| Compound | Space group | Method | Remark | net magnetic moment μ [μ_B/atom] |
|---|---|---|---|---|
| monoclinic TaHf2C2 | C2/c | DFT (PBEsol) | - | 0.00 |
| delafossite silver ferrite | R-3m | r2SCANh | - | 0.00 |
| cubic InCo2Ge | Fm-3m | r2SCAN meta-GGA | - | 0.42 |
| Ag2HgGeSeS3 | Cm | r2SCAN+rVV10 | - | 0.00 |
| rhombohedral WIn6O12 | R-3 | r2SCAN+rVV10 | - | 0.00 |
| trigonal chromium diselenide | P-3m1 | rev-vdW-DF2 | the magnetic order is undecided | 0.73 |
| Li2BaGa3 | Cmcm | r2SCAN meta-GGA | - | 0.00 |
| NiSc8Al7F48 | R-3 | r2SCAN meta-GGA | the magnetic order is undecided | 0.05 |
| Ti5Nb2O14 | P42/mnm | r2SCAN meta-GGA | the magnetic order is undecided | 0.10 |
| NaSr17Cu18P18 | P-3m1 | r2SCAN meta-GGA | - | 0.00 |
| cubic BiNiMn | F-43m | r2SCAN meta-GGA | - | 1.39 |
| shirokshinite (Mg2NaKSi4O10F2) | - | r2SCAN meta-GGA | - | 0.00 |
| orthorhombic Ga2CaB2O7 | Cmcm | r2SCAN meta-GGA | - | 0.00 |
| cubic strontium metasilicate | Pm-3m | HSE06 hybrid DFT | - | 0.00 |
| BaMn2V2O8 | I41/acd | r2SCAN+U | - | 0.00 |
| monoclinic Bi3SbTe2 | C2/c | r2SCAN+rVV10 | - | 0.00 |